Calculated properties

formula & space group & case & method & result \\
\hline
Ga₅Al₃Sb₄As₄ & #38 & +1.5% [100] uniaxial strain & PBEsol & strain energy per atom 1.625 meV atom⁻¹; uniaxial stress (+ tensile, − compressive) 1.340 GPa \\
Li₂ZnPbO₄ & #121 & - & TASK & effective mass of electrons 0.41 m_e \\
Hf₄NiCu & #123 & - & PBEsol & minimum optical phonon frequency ω_min at the Γ point (imaginary modes negative) 54.17 cm-1 \\
KNaCa₂Br₆ & #146 & - & MACE-MPA-0+D3(BJ) (machine-learned potential) & C44 10.78 GPa; ν (Hill average) 0.328; longitudinal wave speed c_L in a polycrystal 3.236 km/s; shear sound speed (polycrystalline) 1.637 km/s; Debye temperature Θ_D from the average sound velocity 171.0 K \\